DFT results

tetragonal BaFeP2Rh (I-4m2, tetragonal), +0.5% uniaxial strain along [001] / DFT (r2SCAN) / density of states within about 0.2 eV of the Fermi energy 0.365 states/eV per atom
hexagonal Co2Si (P-62m, hexagonal) / DFT (LDA) / density of states within about 0.2 eV of the Fermi energy 1.057 states/eV per atom / degree of spin polarisation around EF -46.70 % / highest spin magnetic moment among all atomic sites 0.958 Bohr magnetons